Simulation summary

CeSmN2 [I41/amd, #141], dilute O impurity / DFT-r2SCAN / heat of solution of O on N's site: -6.52 eV / heat of solution of O on N's site at saturation: 0.08 eV / change of volume by one atom of O on N's site: -0.4 Å³
Er4WN4 [I4/m, #87], dilute O impurity / DFT-r2SCAN / heat of solution of O on N's site: -6.54 eV / heat of solution of O on N's site at saturation: 0.57 eV / change of volume by one atom of O on N's site: -0.7 Å³
Sc5Ti4N7 [R-3m], dilute O solute / DFT-r2SCAN / heat of solution of O on N's site: -7.35 eV / heat of solution of O on N's site at saturation: -0.34 eV / change of volume by one atom of O on N's site: -1.5 Å³
Zr15N16 [P-6m2, #187], dilute O impurity / DFT-r2SCAN / heat of solution of O on N's site: -3.15 eV / heat of solution of O on N's site at saturation: 1.06 eV / change of volume by one atom of O on N's site: 0.0 Å³
Zr37N38 [R-3, #148], dilute O impurity / DFT-r2SCAN / heat of solution of O on N's site: -2.96 eV / heat of solution of O on N's site at saturation: 1.26 eV / change of volume by one atom of O on N's site: -0.2 Å³
ScHf2N [P-3m1], dilute O solute / DFT-r2SCAN / heat of solution of O on N's site: -6.68 eV / heat of solution of O on N's site at saturation: 0.33 eV / change of volume by one atom of O on N's site: -1.8 Å³
CePmN2 [R-3m], dilute O solute / DFT-r2SCAN / heat of solution of O on N's site: -6.56 eV / heat of solution of O on N's site at saturation: -0.03 eV / change of volume by one atom of O on N's site: -0.2 Å³